* sublimation Al2(C17H32N3)2(OMe)2(Me)2(s) → Al2(C17H32N3)2(OMe)2(Me)2(g) (C17H32N3 has SMILES CCN(CC)C(=NC1CCCCC1)[N-]C1CCCCC1), molecular crystal, space group C2/c, 2 formula units per primitive cell: r2SCAN+rVV10//rev-vdW-DF2 (remark: the same calculation in rev-vdW-DF2 missed its lab check on differences between like compounds) static sublimation energy (no vibrations) 219.6 kJ/mol, sublimation enthalpy at 298 K 219.5 kJ/mol
* solid Er(C14H26NO2)3 (C14H26NO2 has SMILES COCCN=C(C=C([O-])C(C)(C)C)C(C)(C)C), molecular crystal, space group P21/c, 4 formula units per primitive cell: rev-vdW-DF2 (remark: this method missed its lab check on differences between like compounds; this functional's sublimation energies depend on the pseudopotentials) static sublimation energy (no vibrations) 190.4 kJ/mol, sublimation enthalpy at 298 K (estimated as the static energy minus 2RT) 185.4 kJ/mol, energy to separate the crystal into unrelaxed molecules 200.8 kJ/mol, energy change of a free molecule on relaxing from its shape in the crystal -10.4 kJ/mol